First-principles data

With DFT-PBE, we obtain for the (100) surface of TiCoSi (Pnma) (12.2 Å film) a surface energy of 2.65 J m-2. With PET-MAD-S 1.6 (machine-learned potential), we obtain for the (0 0 1) monoclinic MoWC surface (P21/c) (film thickness 9.1 Å) a surface energy of 3.29 J m-2. With DFT-PBE, we obtain for the (010) surface of InAlN2 (Pmn21) (17.7 Å film) a surface energy of 3.14 J m-2. With DFT-PBEsol, we obtain for the (10-10) surface of wurtzite AlN (P63mc) (8.1 Å film) a surface energy of 2.31 J m-2.